crystal; space group; theory; calculated band-gap energy [eV]
Ba2Bi2Se5; No. 164; rev-vdW-DF2; 0.47